Computed values

K$_4$SeTe (R-3m), (11-20) slab, thickness t = 11.1 Å / GGA-PBE / electron affinity χ: 1.92 eV
wurtzite gallium monophosphide, (11-20) slab, thickness t = 5.7 Å / HSE06@PBE / electron affinity χ: 4.34 eV; vs measured: GaP (cubic, F-43m): electron affinity 3.8 eV
monoclinic lanthanum orthotantalate (P2$_1$/c), (001) slab, thickness t = 7.6 Å / r2SCAN meta-GGA / electron affinity χ: 1.33 eV
Sc$_3$AlN$_4$ (R-3m), (11-20) slab, thickness t = 4.6 Å / r2SCAN meta-GGA / electron affinity χ: 3.18 eV
anti-CdCl2-type dicesium oxide, (11-20) slab, thickness t = 6.2 Å / TPSS / electron affinity χ: 1.23 eV; vs measured: Cs2O (R-3m): electron affinity 0.6 eV (n-type)
galena (lead monosulfide), (001) slab, thickness t = 11.8 Å / HSE06 hybrid DFT / electron affinity χ: 2.95 eV; vs measured: PbS (Fm-3m): electron affinity 4.6 eV (300 K)
As$_2$O$_3$ (arsenious oxide) (P2$_1$/c), atomically thin sheet, 1-layer slab / DFT-LDA / electron affinity χ: 2.30 eV
rock-salt MgSe (Fm-3m), (001) surface, 5.4 Å film / HSE06@PBE / electron affinity χ: 2.78 eV
orthorhombic ZnGeN2 (Pna21), (100) surface, 13.8 Å film / optB88-vdW / electron affinity χ: 4.76 eV
LiCuH$_2$ (I-42d), (110) slab, thickness t = 9.0 Å / GGA-PBE / electron affinity χ: 2.58 eV
InSb (indium monoantimonide), slab model of the (110) surface, t ≈ 9 Å, outermost Sb atoms replaced with P / GGA-PBE / electron affinity χ: 4.40 eV
Sn$_2$Sb$_2$Se$_5$ (Cm), (010) slab, thickness t = 5.9 Å / r2SCAN meta-GGA / electron affinity χ: 3.60 eV
InGaS2 (P-3m1), sheet, 4 layers / PBE0@PBE / electron affinity χ: 3.85 eV
elemental silicon-I, (111) slab, H-capped slab of thickness 12.6 Å / DFT-LDA / electron affinity χ: 3.77 eV
AlSb (aluminium antimonide) (F-43m), (110) slab, thickness t = 11.0 Å / SCAN / electron affinity χ: 4.31 eV; vs measured: electron affinity 3.65 eV (single crystal, (110) face, photoelectric threshold minus gap)
InAlAsSb (R3m), (11-20) slab, thickness t = 8.8 Å / GGA-PBEsol / electron affinity χ: 4.09 eV